Calculations on GeZrO4 (P-4m2) with DFT (PBE) yield a CBM effective mass of 0.25 m_0.
Calculations on ordered In0.5Ga0.5As0.5P0.5 (Cm) (-3% biaxial strain in (010), no Poisson relaxation) with DFT (PBEsol) yield a CBM effective mass of 0.07 m_0.
Calculations on Ge2SnTiO6 (Amm2) with DFT (PBE) yield a CBM effective mass of 0.66 m_0.
With DFT (PBEsol), we obtain for ordered Na0.5Li0.5BiO3 (R3) a CBM effective mass of 0.53 m_0.